{"compound": "rhombohedral Sb2Te3", "space_group": "R-3m, no. 166", "system": "interstitial zinc", "method": "HSE06 + a hydrogenic model with r2SCAN's band mass", "remark": "an unsure finite-size correction; a lower state may be missing; spin-orbit coupling matters here, and is left out; this method missed its lab check", "transition level above valence band (+2/+1) [eV]": 0.43, "transition level below conduction band (+2/+1) [eV]": 0.00, "transition level above valence band (+1/0) [eV]": 0.43, "transition level below conduction band (+1/0) [eV]": 0.00}
{"compound": "MgAl2O4 spinel", "space_group": "Fd-3m", "system": "As on Al's site", "method": "DD-RSH-CAM", "remark": "the host's gap may be too wide", "transition level above valence band (+2/0) [eV]": 5.40, "transition level below conduction band (+2/0) [eV]": 3.83, "transition level above valence band (0/-2) [eV]": 7.36, "transition level below conduction band (0/-2) [eV]": 1.87}
{"compound": "2H-WSe2", "space_group": "P63/mmc, no. 194", "system": "zirconium-on-tungsten substitution", "method": "hybrid DFT (HSE06)", "remark": "less sure for a partly filled d or f shell", "transition level above valence band (-1/-2) [eV]": 0.74, "transition level below conduction band (-1/-2) [eV]": 0.77}
{"compound": "β-Ga2O3", "space_group": "C2/m, no. 12", "system": "pair made of a nitrogen-on-oxygen substitution and an oxygen-site vacancy, most favourable atomic arrangement for each defect charge", "method": "hybrid DFT (HSE06)", "remark": "its two charges lie on unlike sites or axes; not checked against measurements", "transition level above valence band (+2/+1) [eV]": 1.44, "pressure coefficient of the transition level's height above the valence band (+2/+1) [meV/GPa]": 2, "pressure coefficient of the transition level's depth below the conduction band (+2/+1) [meV/GPa]": 44}
{"compound": "beta-MoSi2", "space_group": "P6222, no. 180", "system": "interstitial aluminum", "method": "r2SCAN with HSE06 band edges + a hydrogenic model with r2SCAN's band mass", "remark": "an unsure finite-size correction; a lower state may be missing; the guest may have taken a host atom's site; this method missed its lab check", "transition level above valence band (+1/0) [eV]": 0.54, "transition level below conduction band (+1/0) [eV]": 0.00}
{"compound": "InGaZnO4", "space_group": "P2/m", "system": "Ir on Ga's site, with its cations ordered, net spin 0 μB at charge +2 and 1 μB at charge +1", "method": "DFT (r2SCAN)", "remark": "this method missed its lab check", "transition level above valence band (+2/+1) [eV]": 0.56, "transition level below conduction band (+2/+1) [eV]": 1.23}
{"compound": "β-Si3N4", "system": "arsenic-on-silicon substitution, overall spin moment 1 μB when the defect charge is 0, 0 μB when it is -1, metastable arrangement when it is 0", "method": "hybrid DFT (HSE06)", "remark": "it has rearranged away from the named sites; one charge is never the lowest (negative U)", "transition level above valence band (0/-1) [eV]": 1.72, "transition level below conduction band (0/-1) [eV]": 4.05}
{"compound": "monoclinic HfO2", "space_group": "P21/c", "system": "Co on Hf's site, net spin 5 μB at charge 0 and 4 μB at charge -1", "method": "DFT (r2SCAN)", "remark": "the same atoms are lower as another defect; the spin is unsure; this method missed its lab check", "transition level above valence band (0/-1) [eV]": 0.57, "transition level below conduction band (0/-1) [eV]": 4.02}
{"compound": "AlSb", "system": "interstitial copper", "method": "hybrid DFT (HSE06)", "remark": "a lower state may be missing; the guest may have taken a host atom's site; spin-orbit coupling matters here, and is left out; less sure for a partly filled d or f shell; this method missed its lab check", "transition level above valence band (+1/-1) [eV]": 1.25, "transition level below conduction band (+1/-1) [eV]": 0.51}
{"compound": "H interstitial within a freestanding 1T-PtSe2 monolayer", "method": "dielectric-dependent range-separated hybrid r2SCAN", "remark": "the same atoms are lower as another defect; such values missed their lab check", "transition level above valence band (+1/0) [eV]": 0.31, "transition level below conduction band (+1/0) [eV]": 2.16, "transition level relative to the vacuum level (+1/0) [eV]": -6.13}
{"compound": "4H-SiC", "system": "tantalum-on-silicon substitution, site 2a, first coordination shell 4 × C, average site–C distance 1.88 Å", "method": "r2SCAN with HSE06 band edges + a polaron self-interaction correction", "remark": "spin-orbit coupling matters here, and is left out; less sure for a partly filled d or f shell; the host's gap may be too narrow", "transition level above valence band (+1/0) [eV]": 2.34, "transition level below conduction band (+1/0) [eV]": 0.80}
{"compound": "AlN", "system": "pair made of a germanium-on-aluminum substitution and a silicon-on-aluminum substitution, most favourable atomic arrangement for each defect charge", "method": "DFT (r2SCAN)", "remark": "the pair may not be bound; its two charges lie on unlike sites or axes; not checked against measurements", "transition level above valence band (+2/0) [eV]": 3.48, "pressure coefficient of the transition level's height above the valence band (+2/0) [meV/GPa]": 22, "pressure coefficient of the transition level's depth below the conduction band (+2/0) [meV/GPa]": 20}
{"compound": "one excess Ca atom in organosilicate low-k dielectric (SiCOH) with 1/4 of bridges as CH2", "system": "ground-state site in each structural model, averaged over models", "method": "PBEsol on r2SCAN geometries", "remark": "not checked against measurements; the glass is a bond-switching model", "transition level above valence band (+2/0) [eV]": 2.79}
{"compound": "c-BP", "system": "interstitial molybdenum", "method": "G0W0 from r2SCAN + r2SCAN relaxation energies", "remark": "a lower state may be missing; less sure for a partly filled d or f shell; a charge may not be stable; an unsure finite-size correction; not converged with the cell's size; not checked against measurements", "transition level above valence band (+2/+1) [eV]": 0.16}
{"compound": "tetragonal MgF2", "system": "interstitial phosphorus", "method": "DD-RSH-CAM", "remark": "a lower state may be missing; the host's gap may be too wide; this method missed its lab check", "transition level above valence band (+3/+2) [eV]": 7.55, "transition level below conduction band (+3/+2) [eV]": 6.66, "transition level above valence band (+2/+1) [eV]": 7.94, "transition level below conduction band (+2/+1) [eV]": 6.26, "transition level above valence band (+1/0) [eV]": 9.20, "transition level below conduction band (+1/0) [eV]": 5.01}
{"compound": "diamond cubic Si", "space_group": "Fd-3m", "system": "S on Si's site next to Sn on Si's site, net spin 1 μB at charge +1 and 0 μB at charge 0", "method": "DFT (r2SCAN)", "remark": "this method missed its lab check", "transition level above valence band (+1/0) [eV]": 0.63, "transition level below conduction band (+1/0) [eV]": 0.14}